Calculated properties

HLE16 run on LiAlSiGeO6 (P2) finished: average ε_∞ = 2.172, polarization-averaged long-wavelength refractive index = 1.474
PBEsol run on strontium zirconium oxide SrZrO3 (Imma) finished: average ε_∞ = 4.666, polarization-averaged long-wavelength refractive index = 2.160
SOGGA run on scandium indium tungsten oxide ScInW2O8 (P-3m1) finished: average ε_∞ = 3.474, polarization-averaged long-wavelength refractive index = 1.864
PBEsol run on NaAg3ZrSe3S (R3m) finished: average ε_∞ = 5.908, polarization-averaged long-wavelength refractive index = 2.431
PBEsol run on rubidium calcium zinc sulfide Rb2CaZn2S4 (C2/m) finished: average ε_∞ = 4.574, polarization-averaged long-wavelength refractive index = 2.139
PBEsol run on RbTlIn2I2Cl2 (P2/m) finished: average ε_∞ = 4.840, polarization-averaged long-wavelength refractive index = 2.200
PBEsol run on Mg3LuSc2N3O3 (C2/m) (remark: doubtful) finished: average ε_∞ = 7.917, polarization-averaged long-wavelength refractive index = 2.814
PBEsol run on Mg3ZnGa2P2N8 (P1) finished: average ε_∞ = 4.910, polarization-averaged long-wavelength refractive index = 2.216
PBEsol run on SnGe3Se8 (C2) (remark: doubtful) finished: average ε_∞ = 8.164, polarization-averaged long-wavelength refractive index = 2.857
PBEsol run on Hf7Ti5N16 (Pm) (remark: doubtful) finished: average ε_∞ = 12.97, polarization-averaged long-wavelength refractive index = 3.601
PBEsol run on B5P2AsBiSb (P1) finished: average ε_∞ = 11.81, polarization-averaged long-wavelength refractive index = 3.437
PBEsol run on K3HSe2O8 (C2/m) finished: average ε_∞ = 2.542, polarization-averaged long-wavelength refractive index = 1.594
PBEsol run on MgSnGe2O7 (C2) finished: average ε_∞ = 3.676, polarization-averaged long-wavelength refractive index = 1.917
LDA run on thallium zirconium bromide Tl2ZrBr6 (R-3) finished: average ε_∞ = 5.001, polarization-averaged long-wavelength refractive index = 2.236
N12 run on Na4InBr5 (I4/m) finished: average ε_∞ = 3.422, polarization-averaged long-wavelength refractive index = 1.850
PBEsol run on MgGaAlSe2Te2 (P1) finished: average ε_∞ = 7.420, polarization-averaged long-wavelength refractive index = 2.724
PBEsol run on barium tungsten oxide Ba3WO6 (R-3) finished: average ε_∞ = 4.191, polarization-averaged long-wavelength refractive index = 2.047, optical anisotropy Δn (n_e − n_o) = -0.050
PBEsol run on CsKLi2Cd2O4 (Cm) finished: average ε_∞ = 4.028, polarization-averaged long-wavelength refractive index = 2.007
r2SCAN+D3(BJ)-ATM run on calcium palladium nitride Ca4PdN2 (Cmcm) (remark: doubtful) finished: average ε_∞ = 12.29, polarization-averaged long-wavelength refractive index = 3.506
PBEsol+D3(BJ) run on Sr3Ga3Si2SbO14 (P321) finished: average ε_∞ = 3.287, polarization-averaged long-wavelength refractive index = 1.813
PBEsol run on Mg7ZnSeTe7 (Pmm2) finished: average ε_∞ = 5.909, polarization-averaged long-wavelength refractive index = 2.431
PBEsol run on Y8Si3Ge5O28 (P1) finished: average ε_∞ = 3.680, polarization-averaged long-wavelength refractive index = 1.918
PBEsol run on Ca3SiN3 (R-3) (remark: doubtful) finished: average ε_∞ = 7.962, polarization-averaged long-wavelength refractive index = 2.822
SG4 run on magnesium aluminum gallium oxide Mg2AlGa3O8 (R-3m) finished: average ε_∞ = 3.538, polarization-averaged long-wavelength refractive index = 1.881, optical anisotropy Δn (n_e − n_o) = -0.026